DFT results

Calculations on the LaAgCu(100) surface [C2/m] (8.1 Å thin film) with HSEsol yield a computed band gap of 0.0 eV. With DFT-PBEsol, we obtain for a neutral Ga vacancy (VGa) in Sr₂Pt₂GaAl [C2/c] (24-atom simulation cell) a mean outward shift of the defect site's first shell of neighbours of 0.096 Å and a largest shift of a host atom of 0.197 Å. Calculations on Sn₂SeSO₁₀ [C2] with DFT-PBEsol yield a formation energy of -1.3 eV/atom. With DFT-HSE06, we obtain for the Ag₂Al₂SSe₃(100) surface [C2] (5.4 Å thin film) a computed smallest direct gap of 2.571 eV.